crystal	symmetry	theory	result
BaPd₂SnSb	P4/nmm	DFT (r2SCAN)	interband ε2 (0.5 eV) 55; interband ε2 (0.75 eV) 33; interband ε2 (1 eV) 24; interband ε2 (1.25 eV) 18; interband ε2 (1.5 eV) 16; interband ε2 (2 eV) 8.2
VCuZn	Cmme	DFT (r2SCAN)	interband ε2 (0.5 eV) 71; interband ε2 (0.75 eV) 60; interband ε2 (1 eV) 52; interband ε2 (1.25 eV) 32; interband ε2 (1.5 eV) 24; interband ε2 (2 eV) 27
Mg₈CuAg₂	C2/m	DFT (r2SCAN)	interband ε2 (3 eV) 5.2; interband ε2 (5 eV) 1.3
UNb₂O₇	Cmcm	r2SCAN+U	interband ε2 (0.5 eV) 0.10; interband ε2 (0.75 eV) 2.2; interband ε2 (1 eV) 1.5; interband ε2 (1.25 eV) 1.0; interband ε2 (1.5 eV) 0.91; interband ε2 (2 eV) 0.80
gupeiite (Fe₃Si)	-	DFT (r2SCAN)	interband ε2 (3 eV) 13; interband ε2 (5 eV) 5.5
HfCoAs2	P4/nmm	DFT (r2SCAN)	interband ε2 (3 eV) 15; interband ε2 (5 eV) 9.2
Mg4Ag3Bi	R-3m	DFT (r2SCAN)	interband ε2 (0.5 eV) 44; interband ε2 (0.75 eV) 47; interband ε2 (1 eV) 39; interband ε2 (1.25 eV) 38; interband ε2 (1.5 eV) 27; interband ε2 (2 eV) 22
m = 4 monophosphate tungsten bronze W₂O₄(PO₄)	-	r2SCAN+U	interband ε2 (3 eV) 0.36; interband ε2 (5 eV) 5.5
Ta₃Ru	P4/mmm	DFT (r2SCAN)	interband ε2 (3 eV) 19; interband ε2 (5 eV) 14
BaIr2GaAs	I4mm	DFT (r2SCAN)	interband ε2 (0.5 eV) 13; interband ε2 (0.75 eV) 17; interband ε2 (1 eV) 18; interband ε2 (1.25 eV) 18; interband ε2 (1.5 eV) 20; interband ε2 (2 eV) 13
NiCuZn₂	Fm-3m	DFT (r2SCAN)	interband ε2 (0.5 eV) 13; interband ε2 (0.75 eV) 5.7; interband ε2 (1 eV) 2.7; interband ε2 (1.25 eV) 4.0; interband ε2 (1.5 eV) 7.8; interband ε2 (2 eV) 6.0
HfCoRhPt	Pmmm	DFT (r2SCAN)	interband ε2 (3 eV) 25; interband ε2 (5 eV) 10
Ca₆Ag₅Sn	Immm	DFT (r2SCAN)	interband ε2 (0.5 eV) 53; interband ε2 (0.75 eV) 41; interband ε2 (1 eV) 29; interband ε2 (1.25 eV) 22; interband ε2 (1.5 eV) 11; interband ε2 (2 eV) 7.1
Y₂Ni₄Ga₃	Cmce	DFT (r2SCAN)	interband ε2 (3 eV) 12; interband ε2 (5 eV) 6.8
La₃SbTe₂	P-3m1	r2SCAN+rVV10	interband ε2 (3 eV) 6.4; interband ε2 (5 eV) 8.6
MgZn	Cmcm	DFT (r2SCAN)	interband ε2 (0.5 eV) 85; interband ε2 (0.75 eV) 37; interband ε2 (1 eV) 24; interband ε2 (1.25 eV) 18; interband ε2 (1.5 eV) 37; interband ε2 (2 eV) 30